Simulation summary

Sn at the Σ7(321)[-111] symmetric tilt GB in fcc Rh (1.23 solutes per nm² of boundary) was studied in r2SCAN (remark: this method missed its lab check), where its segregation energy from its most stable site in bulk Rh (negative if bound) (most stable site) equals -0.28 eV.